crystal; symmetry; case; theory; remark; result
amorphous mixed oxide of indium, gallium and zinc in the atomic proportions 5:1:6; -; "Zn atom (bonded to 4 O; 3.28 Å from the defect) at interstitial H (charge -1; as H on metal; nearest metals Ga at 1.6 Å, Ga at 2.4 Å, Zn at 2.4 Å, Zn at 2.9 Å and In at 3.2 Å)"; r2SCAN; "such values missed their lab check; a learned potential made the glass; usually not the lowest form at this charge"; "⁶⁷Zn quadrupolar coupling constant C_Q 21.4 MHz; asymmetry ηQ of the quadrupole coupling tensor 0.42"
pre-reaction complex of the gas-phase silylation RhCl(PF3)2 + SiH2Cl2 → Rh(SiHCl2)(PF3)2 + HCl; -; singlet state; PBE0-D3(BJ)//ωB97X-D3(BJ); not checked against measurements; H_rel (298 K, separated reactants as zero) -88.9 kJ mol⁻¹
Cu; Fm-3m; freestanding 1.86 nm thick membrane with (111) surface orientation, made, thickness 9 ML, temperature 300 K, current direction [1-21]; RPBE on rescaled r2SCAN geometries; not checked against measurements; "width-normalized ballistic conductance 25.9 G₀/nm; conductance per unit cross-section in the ballistic limit 1.05 ×10¹⁵ S/m²; conductance per unit cross section relative to bulk in the ballistic limit 0.979; (σ/τ)/(σ/τ)_bulk at equal constant τ 0.954"
N2 on the Si/Ti-terminated C54 TiSi2(131) surface (a < b < c setting); -; -; detailed balance with unit sticking on optB88-vdW//rev-vdW-DF2; the same calculation in rev-vdW-DF2 missed its lab check on binding energies; "log10(kd/s⁻¹) for desorption at 200 °C 8.0; log10(kd/s⁻¹) for desorption at 300 °C 9.4; log10(kd/s⁻¹) for desorption at 400 °C 10.4"